Computed values

crystal & symmetry & case & method & minimum optical phonon frequency ω_min at the Γ point (imaginary modes negative) [cm⁻¹] \\
\hline
tetragonal SrLaGaO4 & I4mm, tetragonal & on the lattice of SrLaAlO4 & MACE-MPA-0 (machine-learned potential) & 106.1 \\
fluorite PrO2 & Fm-3m & at 8 GPa & PBEsol+U & 283.7 \\